When As₈FeNi₇VZr₇ [Pm] is calculated with GGA-PBEsol (remark: the magnetic order is undecided), the largest atom-resolved magnetic moment is 0.82 μB, the spontaneous magnetization is 0.00 T, the abs(P(EF)) is 0.00 % and the ferromagnetic stabilization energy relative to the lowest competing magnetic order is -2 meV per magnetic atom.
We ran r2SCAN+U on Ni5O8 [R-3m] and found that its largest atom-resolved magnetic moment is 1.67 μB, its spontaneous magnetization is 0.00 T and its ferromagnetic stabilization energy relative to the lowest competing magnetic order is -106 meV per magnetic atom.